orthorhombic P2O5 (100)/rhombohedral GaF3 (10-14) heterostructure by r2SCAN+rVV10 with HSE06 band edges → valence band offset E_v(film) − E_v(substrate) 1.45 eV, conduction band offset E_c(film) − E_c(substrate) 1.30 eV
antifluorite Na2Te (111)/hexagonal BN (0001) heterostructure by r2SCAN+rVV10 with HSE06 band edges → valence band offset E_v(film) − E_v(substrate) 2.62 eV, conduction band offset E_c(film) − E_c(substrate) -0.178 eV
orthorhombic Ir3Si4 (100) on tetragonal ZrO2 (001) by r2SCAN+rVV10 → shortest film–substrate distance 1.68 angstrom, interfacial dipole energy 0.776 eV
hexagonal Hf5Ge3 (10-10) on orthorhombic Ca2SnO4 (010) by r2SCAN+rVV10 → shortest film–substrate distance 1.98 angstrom, interfacial dipole energy 0.0387 eV
BaMg5Bi4 (P-3m1) by r2SCAN → bulk modulus B 38 GPa
tetragonal Hf3Ge (110) deposited on cubic SiGe (110) by r2SCAN+rVV10 with HSE06 band edges (remark: this method failed a lab check: a barrier's change between two metals on one substrate) → n-type Schottky barrier 0.714 eV, p-type Schottky barrier 0.294 eV
orthorhombic ZrSi (010) on hexagonal LaGa2 (10-12) by r2SCAN+rVV10 → interfacial work of separation 1.94 J m⁻², shortest film–substrate distance 2.37 angstrom, ΔΦ (film relative to the substrate) 0.441 eV
P-6m2 WN(10-10) on Pmmn Ag3Sn(001) by r2SCAN+rVV10 → interfacial work of separation 1.06 J m⁻², shortest film–substrate distance 2.19 angstrom, ΔΦ (film relative to the substrate) 0.882 eV
SrTi0.75Zr0.25O3/Sr0.5Ca0.5Hf0.25Ti0.75O3, (001) orientation, at the in-plane lattice constant of CaZrO3 by a dielectric-dependent hybrid with spin–orbit coupling (remark: this method failed a lab check: barrier for electrons) → conduction band offset E_c(second layer) − E_c(first layer) 0.120 eV
trigonal ZrTe2 (0001) deposited on vacancy-ordered double perovskite Cs2ZrCl6 (110) by r2SCAN+rVV10 with HSE06 band edges (remark: this method failed a lab check: a barrier's change between two metals on one substrate) → n-type Schottky barrier 1.74 eV, p-type Schottky barrier 3.18 eV
trigonal Ta2C (10-10) on anti-Ruddlesden–Popper Ca4Bi2O (001) by r2SCAN+rVV10 → shortest film–substrate distance 2.70 angstrom, interfacial dipole energy 0.316 eV
Sr0.5Pb0.5Ti0.75Ge0.25O3/LaAlO3, (001) orientation, at the in-plane lattice constant of Sr0.5Pb0.5Ti0.75Ge0.25O3 by a dielectric-dependent hybrid with spin–orbit coupling (remark: this method failed a lab check: barrier for electrons) → conduction band offset E_c(second layer) − E_c(first layer) 1.69 eV
orthorhombic PdP2O6 (210) on monoclinic As2Te3 (001) by r2SCAN+rVV10 → interfacial work of separation 1.18 J m⁻², shortest film–substrate distance 2.35 angstrom, interfacial dipole energy 2.42 eV
fcc Al (110) on β-ZrMo2O8 (001) by r2SCAN+rVV10 → shortest film–substrate distance 1.77 angstrom, interfacial dipole energy -0.748 eV
ScIr3B (Pm-3m) by PBEsol → magnetic moment 0.00 μB per atom
Zn0.875Cd0.125O/ZnO, (0001) orientation, at the in-plane lattice constant of ZnO by HSE06 with spin–orbit coupling → conduction band offset E_c(second layer) − E_c(first layer) 0.277 eV, calculated bandgap of the first layer 2.12 eV, calculated bandgap of the second layer 2.47 eV